First-principles data

WC-type VN (space group P-6m2), (11-20) surface, 8.1 Å film
functional: GGA-PBEsol
density of states within about 0.2 eV of the Fermi energy: 0.621 states/eV per atom

TiVC₂(101̄0) surface (space group R3̄m), 5.2 Å thick
functional: GGA-PBE
specific surface energy: 3.6 J/m2